Task: estimate the PET-OMAD-S (machine-learned potential) result for Cu<sub>2</sub>GaPtSc<sub>4</sub>(10-10) surface in R-3m (t<sub>film</sub> = 5.3 Å).
Answer: surface energy per unit area 1.50 J m-2

Q: What does SCAN give for a neutral vacancy on the Mg sublattice in ordered Mg<sub>0.5</sub>Zn<sub>0.5</sub>O in I-42d (biaxial ε<sub>∥</sub> = +0.75% on (001), 32 atoms/cell)?
A: The net magnetic moment of the simulation cell (spin only) is 2 μ_B and the maximum local spin moment is 0.392 μ_B.

Q: What does DFT (r2SCAN) give for C<sub>2</sub>Hf<sub>3</sub>N(10-10) surface in P-3m1 (t<sub>film</sub> = 11.2 Å)?
A: The surface energy per unit area is 4.10 J m-2.

Task: estimate the DFT-PBEsol result for the (0001) surface of hcp Co in P63/mmc (17.9 Å film).
Answer: average DOS within approximately ±0.2 eV of the Fermi level 0.868 states/eV per atom, DOS spin polarization near E<sub>F</sub> -63.69 %, maximum local spin moment 1.682 μ_B, E<sub>MAE</sub> (easy axis > 0) 0.021 meV per atom, magnetocrystalline anisotropy constant times film thickness, K·t (positive for an easy axis) 0.582 mJ/m² and M<sub>orb</sub> for the most magnetic atomic species 0.071 μ_B

Q: What does DFT (r2SCAN) give for pyrite lithium superoxide(001) surface (t<sub>film</sub> = 4.8 Å)?
A: The work function is 5.59 eV.

Task: estimate the DFT-PBEsol result for a neutral vacancy on the Ru sublattice (site 2 of 3) in Al<sub>4</sub>Ir<sub>3</sub>Ru<sub>3</sub>Ti<sub>2</sub> in Imm2 (periodic cell with 24 atoms).
Answer: average DOS within approximately ±0.4 eV of the Fermi level 0.256 states/eV per atom

Task: estimate the PBEsol+DMFT result for Fe<sub>5</sub>Hf in F-43m.
Answer: maximum PM-phase persistent d-shell moment 2.505 μ_B and instantaneous d-shell moment (maximum over sites) 2.755 μ_B

Q: What does hybrid DFT (HSE06) give for AsBaCu(001) surface in P2<sub>1</sub>3 (t<sub>film</sub> = 9.9 Å)?
A: The ionisation energy is 3.26 eV.